1. am-HfO2 with 6.7 F per nm² of surface, reaction Hf* + 4 F* + 2 Al(CH3)3(g) → Hf vacancy + HfF2(CH3)2(g) + 2 AlF(CH3)2(g) at a top Hf atom (originally bonded to 5 F and 1 O), lateral cell area of 1.19 nm²: RPBE//r2SCAN+rVV10 (remark: r2SCAN+rVV10 missed its lab check on which materials etch; one patch of a glass that a learned potential made; the surface is metastable, as it has a lower form) overall reaction energy, normalized per atom removed 1.95 eV